DFT results

Q: What does r2SCAN give for SrZnO2 [P3121]?
A: The conduction-band effective mass is 0.38 m_0.

Task: estimate the HSE06 result for CuAgCoBr<sub>4</sub> [I-4].
Answer: unit-cell edge length a 6.104 Å, cell length c 11.07 Å, mass density 4.428 g/cm^3, mean nearest-neighbor separation 2.479 Å, minimum distance from Ag to its nearest neighbors 2.724 Å and longest Ag bond length in the first coordination shell 2.724 Å

Task: estimate the HSE06 result for InScCu<sub>2</sub>O<sub>2</sub>Te<sub>2</sub> [P4mm].
Answer: near-Fermi-level density of states (DOS, window half-width ≈ 0.2 eV) 0.201 states/eV per atom, stiffness matrix element C11 125.6 GPa, stiffness matrix element C12 61.67 GPa, stiffness matrix element C13 33.26 GPa, stiffness matrix element C33 104.5 GPa and stiffness matrix element C44 -2.64 GPa

Task: estimate the optB86b-vdW result for MgCuAgHfTe<sub>4</sub> [I-4].
Answer: directionally averaged hole effective mass (harmonic mean) 1.398 m_0

Q: What does rev-vdW-DF2 give for ZnIn<sub>2</sub> [Cmmm]?
A: The theoretical electronic band gap is 0.00 eV.

Q: What does PBEsol give for KAuI<sub>2</sub> [C2/m]?
A: The unit-cell edge length a is 9.777 Å, the b-axis lattice constant is 5.647 Å, the cell length c is 8.519 Å, the mass density is 3.745 g/cm^3, the mean nearest-neighbor separation is 2.790 Å and the ⟨d<sub>NN</sub>⟩ for I is 2.538 Å.

Task: estimate the r2SCAN result for GeTi3C3Sn [Amm2].
Answer: E<sub>f</sub> 0.16 eV per atom

Q: What does WC give for IrCuAl<sub>6</sub> [P4/mmm]?
A: The near-Fermi-level density of states (DOS, window half-width ≈ 0.2 eV) is 0.371 states/eV per atom.

Q: What does r2SCAN give for MgCd<sub>2</sub>S<sub>3</sub> [P-3m1] (+1.5% biaxial strain in the (0001) plane)?
A: The mean atomic volume is 19.8 Å3/atom.

Task: estimate the SG4 result for RbCaSbI6 [P312] (-0.75% biaxial strain in the (0001) plane) (remark: without LO-TO splitting).
Answer: highest-frequency Γ mode without LO–TO splitting 191 cm-1

Q: What does PBEsol give for InAl<sub>5</sub>As<sub>3</sub>P<sub>3</sub> [P3m1]?
A: The transverse sound velocity v<sub>t</sub> of the polycrystalline aggregate is 3.352 km/s and the Debye temperature from elastic constants is 394.4 K.

Q: What does PBEsol give for AlNiCu<sub>2</sub> [Pmm2]?
A: The near-Fermi-level density of states (DOS, window half-width ≈ 0.2 eV) is 0.391 states/eV per atom, the mean magnitude of the group velocity on the Fermi surface is 5.960 10⁵ m/s, the G<sub>VRH</sub> is 58.03 GPa, the E<sub>VRH</sub> is 156.0 GPa, the free-carrier plasma energy averaged over all directions is 6.284 eV and the product of resistivity and electron mean free path, averaged over directions is 8.820 10⁻¹⁶ Ω m².

Q: What does PBEsol give for Mg2PtAg [Fm-3m]?
A: The electron-phonon coupling parameter is 0.246 and the electron MFP at 300 K is 21.90 nm.

Q: What does PBEsol on HSE06 bands + spin-orbit coupling give for Be4IrAl [F-43m] (remark: doubtful)?
A: The orientation-averaged electron mobility at 300 K is 761.8 cm2/V·s and the direction-averaged hole drift mobility at 300 K is 325.4 cm2/V·s.

Task: estimate the r2SCAN result for zinc-blende GaSb [F-43m].
Answer: E<sub>f</sub> -0.23 eV per atom
In the lab, GaSb (F-43m) shows a formation enthalpy of -41.8 kJ/mol (298 K).

Task: estimate the PBEsol+SOC result for TiIr<sub>6</sub>Rh [Fm-3m] (remark: doubtful).
Answer: near-Fermi-level density of states (DOS, window half-width ≈ 0.2 eV) 0.720 states/eV per atom

Task: estimate the PET-OMAD-S (machine-learned potential) result for BaHfN2 [P4/nmm].
Answer: mean atomic volume 17.6 Å3/atom

Q: What does r2SCAN-L give for Ta<sub>5</sub>VC<sub>3</sub> [P3m1]?
A: The near-Fermi-level density of states (DOS, window half-width ≈ 0.2 eV) is 0.293 states/eV per atom.

Q: What does PBEsol give for CsKScInCl<sub>6</sub> [R3] (remark: without LO-TO splitting)?
A: The highest-frequency Γ mode without LO–TO splitting is 273 cm-1.

Task: estimate the HSE06 result for HfNiCuAl [F-43m].
Answer: bulk modulus B 153 GPa

Q: What does PBEsol give for YMoC<sub>2</sub> [P6<sub>3</sub>/mmc]?
A: The frequency of the lowest Γ-point optical mode (negative values denote imaginary frequencies) is 131.1 cm-1.

Q: What does r2SCAN give for KPtO<sub>6</sub>I [P312] (-0.75% biaxial strain in the (11-20) plane)?
A: The elastic strain energy is 0.547 meV atom⁻¹ and the average in-plane normal stress (+ tensile, − compressive) is -0.755 GPa.

Q: What does HSE06 give for SrAgSCl [P4/nmm] (+1.2% uniaxial strain along [001])?
A: The theoretical electronic band gap is 2.14 eV.

Task: estimate the PBEsol on HSE06 bands + spin-orbit coupling result for ScAl<sub>2</sub>N<sub>3</sub> [Imm2].
Answer: orientation-averaged electron mobility at 300 K 337.1 cm2/V·s and direction-averaged hole drift mobility at 300 K 26.64 cm2/V·s